CaBi<sub>2</sub>O<sub>6</sub> [P-31m]
functional: r²SCAN
electron-phonon coupling λ with 0.05 electrons per atom in r2SCAN: 0.671
logarithmic mean energy of the phonons that couple with 0.05 electrons per atom in r2SCAN: 23.2 meV
superconducting temperature by anisotropic theory with 0.05 electrons per atom in r2SCAN: 11.4 K
superconducting temperature with 0.05 electrons per atom in r2SCAN: 7.8 K

Cr<sub>3</sub>O<sub>8</sub> [C2/m]
functional: r²SCAN+U+rVV10
highest vibration at Γ, without the longitudinal shift: 1066 cm⁻¹
share of the strongest infrared line in the strength of all: 27 %
strength of the strongest infrared line: 5354 km/mol per formula unit
strength per volume of all the infrared lines: 147.36 km/mol per Å³
frequency of the strongest infrared line: 706 cm⁻¹

ordered Hg<sub>0.25</sub>Zn<sub>0.75</sub>Se [Pmn2<sub>1</sub>]
functional: perturbation theory (r²SCAN)
electronic permittivity, as AMSET was given it: 7.2

TiCl<sub>2</sub>F [Immm]
functional: Boltzmann equation in r²SCAN+U+rVV10
share of the lattice thermal conductivity that is tunnelling between modes at 300 K by the Boltzmann equation in r2SCAN+U: 1.84 %
mean width of the phonons, as a share of their frequency, at 300 K by the Boltzmann equation in r2SCAN+U: 2.24 %

Mg<sub>2</sub>TiIn<sub>4</sub> [Cmmm]
functional: r²SCAN
shear modulus: 26 GPa
Young's modulus: 68 GPa

SrNb6O16 [Amm2]
functional: HSE
theoretical band gap: 3.22 eV

Ti<sub>3</sub>Os<sub>2</sub>Zn [P-3m1]
functional: r²SCAN
theoretical band gap: 0.00 eV

LaRhGa<sub>4</sub>Ge<sub>2</sub> [P4/mmm]
functional: r²SCAN with the coupling to phonons
Sommerfeld coefficient γ in r2SCAN, with any correction for spin-orbit coupling: 9.80 mJ/(mol K²)

Ag2GeTe2S [Cmc21]
functional: HSE06+D3
theoretical least direct gap: 1.09 eV
density: 6.00 g/cm³
energy above competing phases: 84 meV/atom

Pd4Se [P-421c]
functional: r²SCAN
net moment: 0.00 μB/atom

Er<sub>5</sub>CuS<sub>4</sub> [I4/m]
functional: r²SCAN+rVV10
volume: 20.4 Å³/atom

cubic antiperovskite Ba<sub>3</sub>SnO
functional: r²SCAN+rVV10, with independent particles
film's extinction coefficient k at 193 nm: 1.13
film's refractive index n at 193 nm: 0.89
thickness for an optical density of 3 at 193 nm: 100 nm